| Formula | Symmetry | Method | Result |
|---|---|---|---|
| BiNi2BP2O10 | P21/m | r2SCAN+U | mean Bader basin volume (Bi) 19.0 Å³; mean Bader basin volume (Ni) 9.3 Å³; mean Bader basin volume (B) 1.2 Å³; mean Bader basin volume (P) 2.7 Å³; mean Bader basin volume (O) 12.8 Å³ |
| BiSr2SbO6 | P2_1/c, monoclinic | r²SCAN | mean Bader basin volume (Sr) 16.7 Å³; mean Bader basin volume (Bi) 17.0 Å³; mean Bader basin volume (Sb) 9.1 Å³; mean Bader basin volume (O) 14.6 Å³ |
| PbCuHo | P6_3/mmc, hexagonal | r²SCAN | mean Bader basin volume (Ho) 17.7 Å³; mean Bader basin volume (Cu) 17.9 Å³; mean Bader basin volume (Pb) 30.7 Å³ |
| C6H10Cl2N2 | P-1, triclinic | r2SCAN+rVV10 | mean Bader basin volume (C) 9.8 Å³; mean Bader basin volume (H) 4.4 Å³; mean Bader basin volume (N) 12.8 Å³; mean Bader basin volume (Cl) 33.7 Å³ |
| ZnSr2PN | P2_1/m, monoclinic | r²SCAN | mean Bader basin volume (Sr) 19.2 Å³; mean Bader basin volume (Zn) 16.0 Å³; mean Bader basin volume (P) 35.0 Å³; mean Bader basin volume (N) 18.9 Å³ |
| Sr4SnBiO | Cmcm | r2SCAN+rVV10 | mean Bader basin volume (Sr) 20.9 Å³; mean Bader basin volume (Sn) 58.3 Å³; mean Bader basin volume (Bi) 58.2 Å³; mean Bader basin volume (O) 17.5 Å³ |
| Be2HgRb2Br6 | P-1, triclinic | r2SCAN+rVV10 | mean Bader basin volume (Rb) 29.0 Å³; mean Bader basin volume (Hg) 43.2 Å³; mean Bader basin volume (Be) 2.1 Å³; mean Bader basin volume (Br) 39.9 Å³ |
| La2ScAg | Imm2 | r²SCAN | mean Bader basin volume (La) 30.5 Å³; mean Bader basin volume (Sc) 22.1 Å³; mean Bader basin volume (Ag) 33.0 Å³ |
| NbHg2Br5 | I4mm, tetragonal | r2SCAN+rVV10 | mean Bader basin volume (Hg) 34.5 Å³; mean Bader basin volume (Nb) 13.6 Å³; mean Bader basin volume (Br) 34.9 Å³ |
| AlIr5Zr2B2 | P4/mbm, tetragonal | r²SCAN | mean Bader basin volume (Zr) 11.7 Å³; mean Bader basin volume (Ir) 19.0 Å³; mean Bader basin volume (Al) 5.1 Å³; mean Bader basin volume (B) 6.9 Å³ |
| Zn2SrBa2 | Cmmm, orthorhombic | r²SCAN | mean Bader basin volume (Ba) 37.2 Å³; mean Bader basin volume (Sr) 62.7 Å³; mean Bader basin volume (Zn) 35.8 Å³ |
| ordered La3BiTe1.5Se0.5 | C2/m, monoclinic | r2SCAN+rVV10 | mean Bader basin volume (La) 24.8 Å³; mean Bader basin volume (Bi) 44.9 Å³; mean Bader basin volume (Te) 43.4 Å³; mean Bader basin volume (Se) 35.0 Å³ |
| C8H10BrNO | P-1, triclinic | r2SCAN+rVV10 | mean Bader basin volume (C) 9.9 Å³; mean Bader basin volume (H) 4.9 Å³; mean Bader basin volume (O) 16.7 Å³; mean Bader basin volume (N) 12.9 Å³; mean Bader basin volume (Br) 40.4 Å³ |
| IrTe2 | C2 | r2SCAN+rVV10 | mean Bader basin volume (Ir) 20.1 Å³; mean Bader basin volume (Te) 26.5 Å³ |
| RhNi2Zr5 | I4/mcm, tetragonal | r²SCAN | mean Bader basin volume (Zr) 16.5 Å³; mean Bader basin volume (Ni) 19.2 Å³; mean Bader basin volume (Rh) 27.9 Å³ |
| YLuO3 | C2, monoclinic | r²SCAN | mean Bader basin volume (Lu) 12.4 Å³; mean Bader basin volume (Y) 12.8 Å³; mean Bader basin volume (O) 15.6 Å³ |
| Sn2NpK3Se6 | C2/m, monoclinic | r2SCAN+rVV10 | mean Bader basin volume (K) 21.6 Å³; mean Bader basin volume (Np) 20.6 Å³; mean Bader basin volume (Sn) 22.5 Å³; mean Bader basin volume (Se) 36.8 Å³ |
| Rh2Y6AsTe3 | C2/m, monoclinic | r2SCAN+rVV10 | mean Bader basin volume (Y) 16.2 Å³; mean Bader basin volume (Rh) 33.5 Å³; mean Bader basin volume (As) 33.4 Å³; mean Bader basin volume (Te) 40.0 Å³ |
| CaSnO3 | I4/mcm | r²SCAN | mean Bader basin volume (Ca) 12.4 Å³; mean Bader basin volume (Sn) 9.3 Å³; mean Bader basin volume (O) 13.7 Å³ |
| PuScNa2Te4 | P2/m, monoclinic | r2SCAN+rVV10 | mean Bader basin volume (Na) 10.1 Å³; mean Bader basin volume (Sc) 12.2 Å³; mean Bader basin volume (Pu) 22.8 Å³; mean Bader basin volume (Te) 47.2 Å³ |
| SrMn2PN2 | P21 | r²SCAN | mean Bader basin volume (Sr) 19.6 Å³; mean Bader basin volume (Mn) 10.4 Å³; mean Bader basin volume (P) 28.6 Å³; mean Bader basin volume (N) 18.4 Å³ |
| Ni2ZrSrAs2 | P6_3/mmc, hexagonal | r²SCAN | mean Bader basin volume (Sr) 18.9 Å³; mean Bader basin volume (Zr) 13.8 Å³; mean Bader basin volume (Ni) 15.9 Å³; mean Bader basin volume (As) 23.4 Å³ |
| InPdCa4 | C2/c, monoclinic | r²SCAN | mean Bader basin volume (Ca) 18.7 Å³; mean Bader basin volume (Pd) 39.9 Å³; mean Bader basin volume (In) 68.2 Å³ |
| PdCuO3 | Cmmm, orthorhombic | r2SCAN+U | mean Bader basin volume (Cu) 10.1 Å³; mean Bader basin volume (Pd) 11.3 Å³; mean Bader basin volume (O) 10.5 Å³ |